Simulation summary

| formula | space group | system | functional | remark | result |
|---|---|---|---|---|---|
| CuSn4 | #68 | - | PBEsol | - | DOS within ~0.2 eV of E_F 0.431 states/eV per atom; Hill shear modulus 17.63 GPa; Young's modulus (Voigt–Reuss–Hill average) 48.29 GPa; ν (Hill average) 0.369; longitudinal wave velocity of the polycrystalline aggregate 3.332 km s⁻¹; aggregate shear-wave velocity V_S 1.517 km s⁻¹ |
| HfTaV2Si4 | Pmmm | - | PW91 | - | DOS within ~0.2 eV of E_F 0.619 states/eV per atom |
| C4MoSi3 | #156 | shear strain of +4.5% between the [11-20] and [1-100] directions | GFN1-xTB (tight binding) | - | DOS within ~0.2 eV of E_F 0.409 states/eV per atom; elastic strain energy 6.478 meV atom⁻¹; shearing stress 4.061 GPa |
| ordered Sc0.5Ga0.5N | #123 | in the ScInN2 lattice | r²SCAN | doubtful | DOS within ~0.2 eV of E_F 0.043 states/eV per atom |
| BGaSbTi6 | #174 | - | r²SCAN | - | DOS within ~0.2 eV of E_F 0.602 states/eV per atom |
| MoSSe3Ta | #156 | - | LDA | - | DOS within ~0.2 eV of E_F 0.443 states/eV per atom |
| CuNi3In2 | P-6m2 | +1% biaxial strain in the (0001) plane | SCAN | - | DOS within ~0.2 eV of E_F 0.451 states/eV per atom |
| Ca2BiTaO6 | P4/mmm | - | PBEsol | - | DOS within ~0.2 eV of E_F 0.097 states/eV per atom |
| C3GeSi3Sn | #8 | - | PBEsol | - | DOS within ~0.2 eV of E_F 0.135 states/eV per atom |
| hexagonal close-packed Ti | - | (0001) plane strained biaxially by +0.5% | r²SCAN | - | DOS within ~0.2 eV of E_F 0.906 states/eV per atom; average Fermi velocity 3.168 10⁵ m/s; elastic strain energy 0.578 meV atom⁻¹; ⟨σ_∥⟩ (tension positive) 1.089 GPa |
| CSnTaV | #25 | 10 GPa | r²SCAN | - | DOS within ~0.2 eV of E_F 0.467 states/eV per atom |
| C3GeSi4 | #38 | - | MS2 | - | DOS within ~0.2 eV of E_F 0.097 states/eV per atom |
| In2NP | #187 | - | r²SCAN | doubtful | DOS within ~0.2 eV of E_F 0.111 states/eV per atom |
| ordered Ta0.5Nb0.5Co3 | #187 | - | PBEsol | - | DOS within ~0.2 eV of E_F 0.939 states/eV per atom |
| MoRu3 | #187 | +3% axial strain in the [11-20] direction | r²SCAN | - | DOS within ~0.2 eV of E_F 0.930 states/eV per atom; average Fermi velocity 4.765 10⁵ m/s |
| CuMn3Zn4 | #65 | shear strain of +3.6% between the [010] and [001] directions | PBEsol | - | DOS within ~0.2 eV of E_F 0.659 states/eV per atom; spin polarization near the Fermi level -46.50 %; maximum atom-resolved spin moment 2.725 Bohr magnetons; elastic strain energy 3.449 meV atom⁻¹; shearing stress 2.446 GPa |
| ordered TaAs0.5P0.5 | #44 | (001) plane strained biaxially by -3% | PBE | - | DOS within ~0.2 eV of E_F 0.133 states/eV per atom; elastic strain energy 34.41 meV atom⁻¹; ⟨σ_∥⟩ (tension positive) -11.10 GPa |
| Cu6PtRh | #187 | (10-10) plane strained biaxially by +2% | PBE | - | DOS within ~0.2 eV of E_F 0.561 states/eV per atom; elastic strain energy 5.053 meV atom⁻¹; ⟨σ_∥⟩ (tension positive) 3.271 GPa |
| Bi2CdGe | #122 | - | LDA | doubtful | DOS within ~0.2 eV of E_F 0.127 states/eV per atom |
| AlBNP | P3m1 | - | LDA | - | DOS within ~0.2 eV of E_F 0.205 states/eV per atom |
| Al4Pd | #68 | - | PBEsol | doubtful | DOS within ~0.2 eV of E_F 0.369 states/eV per atom |
| Ag5HfSn2 | #25 | (100) plane strained biaxially by -1% | PBEsol | - | DOS within ~0.2 eV of E_F 0.434 states/eV per atom; elastic strain energy 1.870 meV atom⁻¹; ⟨σ_∥⟩ (tension positive) -1.588 GPa |
| Fe4RhCo3 | P4/mmm | - | r²SCAN | - | DOS within ~0.2 eV of E_F 0.459 states/eV per atom; spin polarization near the Fermi level -41.67 %; maximum atom-resolved spin moment 3.187 Bohr magnetons |
| HfN | F-43m | +1.2% biaxial strain in the (001) plane | PW91 | - | DOS within ~0.2 eV of E_F 0.333 states/eV per atom; average Fermi velocity 7.245 10⁵ m/s; elastic strain energy 3.872 meV atom⁻¹; ⟨σ_∥⟩ (tension positive) 3.533 GPa |